DFT results

At the DFT-PBEsol level, trigonal InGa₂P₃ (space group P3m1, no. 156) (+0.5% biaxial strain in the (0001) plane) shows a perpendicular strain ε⊥ along the (0001) normal of -0.252 %.

According to DFT-PBEsol, rhombohedral ZnCdGaAl₃O₈ (space group R3m, no. 160) (-1.5% biaxial strain in the (0001) plane) has a perpendicular strain ε⊥ along the (0001) normal of 1.043 %.

According to DFT-PBEsol, rhombohedral ordered Si₀.₅Sn₀.₅ (space group R3m, no. 160) (-1% biaxial strain in the (0001) plane) has a perpendicular strain ε⊥ along the (0001) normal of 0.539 %.

At the rev-vdW-DF2 level, WMoTe4 (space group P-6m2) (+2% biaxial strain in the (0001) plane) shows a perpendicular strain ε⊥ along the (0001) normal of -1.021 %.